Calculated properties

Crystal  Space group  Method  Remark  Result
V14MoAl  P4/mmm  r2SCAN  -  magnetic moment 0.00 Bohr magnetons per atom
BaU$_2$O$_7$  I4$_1$/amd, #141  r2SCAN  -  elastic stiffness C11 189 GPa; elastic stiffness C12 68.3 GPa; elastic stiffness C13 49.4 GPa; elastic stiffness C33 81.5 GPa; elastic stiffness C44 36.3 GPa; elastic stiffness C66 46.6 GPa
(NH4)2C2O4·H2O  P21212  r2SCAN+rVV10  -  electron effective mass 2.00 m_0
Ba2La4Sb3O2  I4/mmm  r2SCAN+rVV10  -  real part of the relative permittivity at 633 nm 5.5; Im(ε) at 633 nm 4.5
Sr6Sn2O  P21/c  r2SCAN  -  E$_g$ (r2SCAN, no SOC) 0.28 eV
La$_4$Cu$_3$Ag  Pmm2, #25  r2SCAN  -  occupation n_5d per La atom 2.3; band center ε_5d − E$_F$ of occupied La states -1.63 eV; occupation n_4f per La atom 0.1; band center ε_4f − E$_F$ of occupied La states -1.49 eV; occupation n_3d per Cu atom 9.7; band center ε_3d − E$_F$ of occupied Cu states -3.19 eV
La$_6$IrPd$_2$  P2$_1$/c, #14  r2SCAN  -  occupation n_4d per Pd atom 9.2; band center ε_4d − E$_F$ of occupied Pd states -3.45 eV
Mg$_2$Al  P$\bar{6}$2m, #189  r2SCAN  metallic, and in good metals electrons carry most of the heat  Pugh's ratio B/G 2.13; longitudinal wave speed c$_L$ 6.34 km s⁻¹; transverse speed of sound 3.41 km s⁻¹; v$_m$ 3.81 km s⁻¹; Debye temperature θ$_D$ 415 K; κ$_{ph}$,min 0.98 W/(m·K)
pyrite-type PbO$_2$  -  r2SCAN  -  reflectance at 450 nm 22 %; reflectance at 550 nm 21 %; reflectance at 633 nm 21 %; reflectance at 650 nm 21 %
Cu$_4$AuAl  C2/m, #12  r2SCAN  -  occupation n_3d per Cu atom 9.8; band center ε_3d − E$_F$ of occupied Cu states -3.19 eV; occupation n_5d per Au atom 9.7; band center ε_5d − E$_F$ of occupied Au states -5.52 eV; occupation n_3p per Al atom 2.8; band center ε_3p − E$_F$ of occupied Al states -4.25 eV
MgTi  Cmme, #67  r2SCAN  -  mean atomic volume 19.4 Å3/atom
Ti$_3$TaMn$_2$  P4/mmm, #123  r2SCAN  -  plasma energy 4.79 eV; RMS Fermi velocity 3.79 ×10⁵ m/s; resistivity–mean free path product (ρλ) 8.73 ×10⁻¹⁶ Ω m²; min. plasma freq. 2.95 eV; maximum plasma energy ħω_p 5.48 eV; ρ$_{0λ}$ along the best axis 6.70 ×10⁻¹⁶ Ω m²
SrCaLaSbO$_6$  P$\bar{1}$, #2  r2SCAN  -  valence-band separation E$_{v1}$ − E$_{v2}$ 0.04 eV
NbZn$_{15}$  P$\bar{6}$m2, #187  r2SCAN  -  occupation n_4d per Nb atom 5.5; band center ε_4d − E$_F$ of occupied Nb states -2.03 eV; occupation n_3d per Zn atom 10; band center ε_3d − E$_F$ of occupied Zn states -7.95 eV
AgCuPSe$_4$  I$\bar{4}$, #82  r2SCAN+rVV10  -  elastic stiffness C16 -5.1 GPa
Li$_6$TeO$_6$  R$\bar{3}$, #148  r2SCAN  -  elastic stiffness C15 -10.4 GPa
La4Cu3Bi8  P-4m2  r2SCAN+rVV10  -  mean interband ε″ (800–2500 nm) 20
KPuO$_3$Cl  Cmcm, #63  r2SCAN+U  -  mean atomic volume 20.1 Å3/atom
Y$_6$Ni$_2$Bi  Immm, #71  r2SCAN  -  distance between nearest nickel atoms 2.55 Å; minimum yttrium–nickel bond distance d$_{min}$ 2.71 Å; minimum yttrium–bismuth bond distance d$_{min}$ 3.10 Å
MoFe$_4$  I4/m, #87  r2SCAN  -  Mo local moment -0.64 μ_B; Fe local moment 2.58 μ_B
ZnAs$_2$  I4$_1$22, #98  r2SCAN  -  valence-band separation E$_{v1}$ − E$_{v2}$ 0.33 eV
SrMnOS  Cmc21  r2SCAN  -  elastic shear modulus 29.6 GPa; Young's modulus of elasticity 77.0 GPa; Poisson's ratio (μ) 0.30; D$_{calc}$ 3.93 g/cm³; incompressibility K 64.3 GPa; universal elastic anisotropy (A$_U$) 0.70
ZrNb$_2$Ge  Cmcm, #63  r2SCAN  metallic, and in good metals electrons carry most of the heat  Pugh's ratio B/G 2.47; longitudinal wave speed c$_L$ 5.55 km s⁻¹; transverse speed of sound 2.85 km s⁻¹; v$_m$ 3.19 km s⁻¹; Debye temperature θ$_D$ 359 K; κ$_{ph}$,min 0.89 W/(m·K)
W3MoTe4Se4  P3m1  r2SCAN+rVV10  -  elastic stiffness C11 168 GPa; elastic stiffness C12 33.4 GPa; elastic stiffness C13 11.4 GPa; elastic stiffness C33 47.2 GPa; elastic stiffness C44 17.2 GPa; elastic stiffness C14 0.0 GPa
HgSnS  P3m1  r2SCAN+rVV10  -  elastic stiffness C11 43.8 GPa; elastic stiffness C12 15.3 GPa; elastic stiffness C13 15.7 GPa; elastic stiffness C33 19.5 GPa; elastic stiffness C44 2.5 GPa; elastic stiffness C14 -3.4 GPa
TaAlB4  Immm  r2SCAN  -  DOS(E$_F$) 0.15 per eV per atom
Y6SbAs2S3  C2/m  r2SCAN  -  resistivity × MFP, worst axis 25.9 ×10⁻¹⁶ Ω m²
Ba$_2$PdAg  Fm$\bar{3}$m, #225  r2SCAN  -  average QTAIM atomic volume of Ba 28.0 Å^3; average QTAIM atomic volume of Pd 35.2 Å^3; average QTAIM atomic volume of Ag 32.9 Å^3
Nb$_6$BiSb  Pm$\bar{3}$, #200  r2SCAN  -  plasma energy 2.21 eV; RMS Fermi velocity 3.31 ×10⁵ m/s; resistivity–mean free path product (ρλ) 35.6 ×10⁻¹⁶ Ω m²
GdCoSnH$_2$  P6$_3$/mmc, #194  r2SCAN  -  magnetic moment 1.54 Bohr magnetons per atom
orthorhombic Fe$_3$B  Pnma, #62  r2SCAN  -  magnetic moment 1.79 Bohr magnetons per atom
ScMgZr  P4/nmm  r2SCAN  -  real part of the relative permittivity at 633 nm -3.7; Im(ε) at 633 nm 22